DFT results

Mg-doped rocksalt ZnO with 25% of the cation sites substituted, 0 GPa, Zn36Mg12O48 quasirandom supercell, single configuration by r²SCAN (remark: the same calculation in r2SCAN+rVV10 missed its lab check) -> energy referenced to the wurtzite polymorph 100.6 meV per formula unit
bare Ru(0001) slab, inhibitor layer of acetic acid (bound by AcOH → C2H3O2* + ½ H2), 1.57 nm² supercell by RPBE//r2SCAN+rVV10 (remark: r2SCAN+rVV10 missed its lab check on layers' densities and losses) -> maximum coverage before sites run out or added molecules gain over 1.2 eV less than the first 6.3 molecules per nm²
amorphous In-Zn mixed oxide with a molar In-to-Zn ratio of 1:3, Zn atom (bonded to 4 O; to 5 O without the defect; 3.93 Å from the defect) at an O vacancy holding one H (charge -1; as H on metal; the missing O was bonded to 1 In and 3 Zn; nearest metals In at 1.4 Å, Zn at 1.8 Å, Zn at 2.1 Å, Zn at 2.7 Å and Zn at 3.3 Å) by r²SCAN (remark: not checked against measurements; a learned potential made the glass; it may ionize in a larger cell; metals trap two of the electrons, and in HSE06 such forms are almost never as stable as charge +1; without the cell's charged background, about 0.2 eV higher per unit of positive charge; with the core hole its sign may differ) -> initial-state ΔBE(Zn 1s) vs. the Zn mean in the defect-free film 0.11 eV, change in the atom's initial-state Zn 1s binding energy on introducing the defect -0.22 eV
neutral Ca atom interacting with a neutral Se atom in vacuum, lowest state found, impact parameter b = 0, vs. Ecm by scalar-relativistic CCSD(T) (remark: not checked against measurements) -> minimum interatomic separation R_min in a collision at 1 eV 1.905 Å, minimum interatomic separation R_min in a collision at 3 eV 1.815 Å, minimum interatomic separation R_min in a collision at 10 eV 1.619 Å, minimum interatomic separation R_min in a collision at 100 eV 1.047 Å, minimum interatomic separation R_min in a collision at 300 eV 0.781 Å, minimum interatomic separation R_min in a collision at 1000 eV 0.535 Å
cleavage of the CH2F–O bond in gas-phase CH2FO, parent molecule: fluoromethoxy radical by PBE0-D3(BJ)//ωB97X-D3(BJ) (remark: not checked against measurements) -> 0 K bond dissociation energy 4.42 eV
uncovered Mo(110) surface, reaction AlCl3 → AlCl2* + Cl* (dissociative adsorption), 1.12 nm² surface cell by RPBE//r2SCAN+rVV10 (remark: not checked against measurements) -> adsorption energy before reaction, E(adsorbed) − E(separated) -1.30 eV
rutile TiO2 with 1 La for Ti and 1 Ta for Ti in 8 formula units, lowest arrangement found, stress-free, space group P1, the ideal rutile cell's axes a ≤ b by GGA-PBEsol (remark: the same calculation in r2SCAN+rVV10 missed its lab check; the rutile cell is partly reconstructed; the cell is polar, so this may be a frozen ferroelectric's response; undoped rutile TiO2 comes out much too soft) -> frequency of the soft mode polarized along a 251 cm⁻¹, soft TO mode frequency for E ∥ b 229 cm⁻¹, soft-mode wavenumber along c 104 cm⁻¹, Δε_soft/ε_ion along a 0.14, relative contribution of the soft mode to the lattice dielectric constant along b 0.13, fractional soft-mode contribution to ε_ion along c 0.22
bare TiN(100) versus amorphous SiO2 with 4.1 OH per nm², initial uptake of tricarbonyl(trimethylenemethane)ruthenium after the inhibitor 1,2,4-triazole (100 Pa; a layer with a one-molecule gap in each cell wherever it stays), precursor at 10 Pa by transition-state theory on optB88-vdW//r2SCAN+rVV10 (no better than guessing on published processes) (remark: r2SCAN+rVV10 missed its lab check on sticking probabilities; first steps on ideal surfaces, not a film's selectivity; one patch of a glass that a learned potential made; the reference surface relaxed to a lower form; the slab has a lower form; this approach missed its lab check on selectivity; uptake on TiN(100) may be too low) -> log₁₀ of the uptake-rate ratio of TiN(100) to SiO2 at 150 °C -8.1
planar-constrained hexagonal h-Al0.67Sc0.33N with 16.7% of the cations replaced by In, 0 GPa, Al24Sc16In8N48 quasirandom supercell, single configuration by r2SCAN+rVV10 (remark: not checked against measurements) -> energy referenced to the wurtzite polymorph 122.0 meV per formula unit
an isolated pair of neutral B and Re atoms, lowest electronic state found, head-on collision, by centre-of-mass energy by scalar-relativistic r2SCAN (remark: not checked against measurements) -> minimum interatomic separation R_min in a collision at 1000 eV 0.4168 Å, minimum interatomic separation R_min in a collision at 3000 eV 0.2723 Å
Co(CO)3(NO) adsorbed on hydroxylated monoclinic HfO2(-111), with 2.3 terminal OH and 2.3 bridging OH per nm², coverage 0.76 per nm², intact by r2SCAN+rVV10 (remark: not checked against measurements; a bond of the surface opens) -> adsorption energy (negative if bound) -1.03 eV
In single atom + V_Se(top) in free-standing GaSe monolayer, adsorption site on approach from below by r2SCAN+rVV10 (remark: this method missed its lab check) -> Δz from the sheet mid-plane (positive upward) -4.58 Å
the gas-phase ligand exchange MoO2F2 + Al(CH3)3 → MoO2(CH3)F + Al(CH3)2F by PW6B95-D3(BJ)//ωB97X-D3(BJ) (remark: not checked against measurements) -> heat of reaction ΔH at 298 K -79.8 kJ mol⁻¹
amorphous Ga-Zn mixed oxide with a molar Ga-to-Zn ratio of 1:1, O atom (bonded to 2 Ga and 1 Zn; 2.99 Å from the defect) at interstitial H (charge -1; as a hydroxyl; nearest metals Ga at 2.5 Å, Ga at 2.5 Å, Zn at 2.5 Å, Zn at 2.6 Å and Zn at 2.8 Å) by HSE06 on r2SCAN geometries (remark: such values missed their lab check; a learned potential made the glass; metals trap two of the electrons, and in HSE06 such forms are almost never as stable as charge +1) -> ¹⁷O quadrupolar coupling constant C_Q 6.54 MHz
gas-phase reaction Ni(CH2CHCH2)2 → Ni(CH2CHCH2) + CH2CHCH2 by ωB97M-V//PBE0-D3(BJ) (remark: not checked against measurements; unsure, as CCSD(T) disagrees) -> ΔH_rxn at 298 K 320.9 kJ mol⁻¹
rocksalt AlN with O on 6.25% of the anion sites and compensating vacancies on 2.08% of the cation sites, fully relaxed Al47N45O3 supercell by r2SCAN+rVV10 -> average Bader charge of Al 2.55 e, average Bader charge of N -2.54 e, average Bader charge of O -1.78 e
OH-terminated α-cristobalite SiO2(101), 4.9 single SiOH/nm², reaction O-AlEt2* + H2O + H2O → O-AlEt(OH)* + C2H6 + H2O (co-reactant's ligand exchange; following O-H* + AlEt3 → O-AlEt2* + C2H6; the grafted Al is bonded to one O and one OH of the surface), 1.63 nm² surface cell by HSE06-D3(BJ)//r2SCAN+rVV10 (remark: r2SCAN+rVV10 missed its lab check on barriers) -> activation energy from the adsorbed state 0.75 eV, transition state energy with respect to the isolated reactants -0.77 eV, reverse reaction barrier relative to the adsorbed product state 2.30 eV, overall activation energy, largest rise from any state to a later one, with desorption included 1.22 eV
amorphous Si3N4 with 4.3 NH2 and 4.3 NH per nm², carrying the product of Mo(CO)6 → Mo(CO)5* + CO, reaction Mo(CO)5* + H2 → Mo(CO)4(H2)* + CO, 1.16 nm² supercell by HSE06-D3(BJ)//r2SCAN+rVV10 (remark: not checked against measurements; its edge-sharing tetrahedra may be unusually reactive; one patch of a glass that a learned potential made; the slab has a lower form) -> reaction energy to the adsorbed products, relative to the separated reactants 0.74 eV, reaction energy including product desorption, relative to the separated reactants 1.00 eV, by-product desorption energy 0.26 eV
P42/mnm SnO2 with [W_Sn] = 1.7×10²¹ cm⁻³ (6.25% of Sn sites), periodic charge-neutral doping, pristine r2SCAN lattice constants, SOC not included by HSE06 on r2SCAN geometries (remark: not checked against measurements; dopant states pin the Fermi level, so the carrier count is an estimate) -> VBM shift upon doping, with host-core alignment 0.043 eV, spectral weight retained by the valence band edge 98 %, percentage contribution of tungsten to the valence band maximum (VBM) 0.0 %, energy of the minority-spin valence band edge relative to the majority-spin edge 0.017 eV, doping-induced conduction band edge shift (aligned at the host cores) 0.210 eV, unfolded weight at the conduction band edge Ec 88 %
bare amorphous Al2O3 surface, MoF6 adsorbed, 1.11 nm² supercell by HSE06-D3(BJ)//r2SCAN+rVV10 (remark: not checked against measurements; one patch of a glass that a learned potential made; the adsorbed molecule has a nearly broken bond) -> molecular E_ads, negative for exothermic adsorption -2.52 eV
gaseous RuS, name: ruthenium monosulfide by r2SCAN-D4//ωB97X-D3(BJ) (remark: not checked against measurements) -> vertical ionization energy 8.39 eV, EA_vert 1.58 eV, EA_adiab 1.60 eV, VDE of the anion 1.60 eV
gaseous SMe⁺, triplet, cation of: methanethiyl radical by B2GP-PLYP-D3(BJ)//ωB97X-D3(BJ) (remark: the singlet is spin-contaminated, so the true gap is probably about twice this) -> E(singlet) − E(triplet) 0.44 eV
3C-SiC (F-43m, no. 216), As-for-Si substitution, best-case growth conditions for incorporation, μ_As = 0 eV and μ_Si = -0.59 eV with the elemental standard states as zero by r2SCAN with HSE06 band edges + a hydrogenic model with r2SCAN's band mass (remark: not checked against measurements) -> energy of formation for net charge 0 with the electron chemical potential at the VBM 2.25 eV
fragmentation pathway [C2F5Cl]⁺ → CF3CFCl + [F]⁺ (gas phase), parent molecule: chloropentafluoroethane by ωB97M-V//ωB97X-D3(BJ) (remark: not checked against measurements) -> dissociation energy D_0 10.55 eV
a single Co adatom on Al(111) by r2SCAN+rVV10 (remark: functionals disagree on its spin) -> shortest interatomic distance to Al at the top of the lowest hopping barrier 2.39 Å, transition-state height above the clean surface's topmost atom, for the lowest-barrier hop 1.69 Å, absolute value of the Hirshfeld-projected spin moment on the adatom, easiest-hop TS 1.95 μB
gaseous VI, name: vanadium monoiodide by r2SCAN-D4//ωB97X-D3(BJ) (remark: not checked against measurements; a ground state's spin is unsure; probably a little low, as the bonds to iodine come out too short) -> VDE of the anion 1.02 eV
a-InGaZnO (In:Ga:Zn = 5:1:6), metal with a share of the trapped electrons at an O vacancy holding one H (charge -1; with two electrons trapped on metals) by r2SCAN ΔSCF (remark: not checked against measurements; a learned potential made the glass; most sites may ionize in a larger cell; most sites are probably less stable than at charge +1) -> Zn 2p binding energy shift scatter (1σ, 5 sites where the selected atom is Zn) 0.19 eV
IrF6 adsorbed on the Al/Ir-terminated IrAl(110) surface by detailed balance with unit sticking on RPBE//rev-vdW-DF2 (remark: the same calculation in rev-vdW-DF2 missed its lab check on binding energies; the surface itself rearranges; some starts fell apart, so it may be short-lived) -> log10 of the desorption rate constant in s⁻¹ at 200 °C -10.1, log10 of the desorption rate constant in s⁻¹ at 300 °C -5.4, log10 of the desorption rate constant in s⁻¹ at 400 °C -2.2
Ti3Rh2In3 (P-62m), r2SCAN structure by LAK -> average Fermi velocity 3.36 ×10⁵ m/s
C (Fd-3m), Mo on C's site, neutral, 2 unpaired electrons by HSE06 (partly with r2SCAN force constants) + T-matrix (remark: not checked against measurements; leaves out scattering by the defect's spin or reorientation; from a small supercell, whose images affect the defect strongly) -> phonon frequency at the scattering resonance 5.3 THz
one Pt atom replacing one Si atom 1.4 Å under the Si-terminated (111) face of NiSi2 by BEEF-vdW on rescaled rev-vdW-DF2 geometries (remark: the same calculation in rev-vdW-DF2 missed its lab check on pure metals) -> substitutional formation energy E_form (Pt supplied by solid platinum, Si removed to solid silicon) -0.32 eV, energy of segregation from the corresponding site 4.6 Å deep to this site (negative if favorable) 0.29 eV
fluorosilicate glass (SiOF) with 7% F (modelled as Si36F8O68), reaction Si-F + H2O → Si-OH + HF of one molecule with one Si-F bond, at one 1.58 Å bond picked as typical, with the attacked Si bonded to F at 1.58, O at 1.60, O at 1.61 and O at 1.61 Å, and the leaving F to 1 Si by PBE0-D3(BJ) on r2SCAN+rVV10 geometries (remark: the glass is a bond-switching model) -> calculated E_LUMO − E_HOMO at Γ for the starting cell without the molecule 8.47 eV, calculated band gap Eg of the simulation cell (Γ point, pre-reactive complex) 8.16 eV, calculated zone-centre energy gap of the cell at the reaction's saddle point 8.36 eV, calculated band gap Eg of the simulation cell (Γ point, product) 8.44 eV